DFT results

[r²SCAN+D3(BJ)] TiSn3Se8 (space group No. 10), +1.5% equibiaxial strain in (100): lattice constant a = 6.058 Å, lattice constant b = 7.668 Å, lattice constant c = 6.648 Å, density = 5.569 g/cm³, mean distance to the nearest neighbour = 2.650 Å, shortest distance from Sn to its first shell of neighbours = 2.702 Å
[WC] cubic titania (space group No. 225): electron effective mass = 0.68 electron masses; vs expt.: TiO2 (anatase, I41/amd): electron mass 1 m_e (smallest effective mass, slightly oxygen-deficient)